DFT results

When trigonal ordered MoSe1.5Te0.5 in P3m1 is calculated with MACE-MPA-0 (machine-learned potential) (remark: doubtful: it includes the strain energy of another functional's geometry), the E_f is -0.5 eV/atom.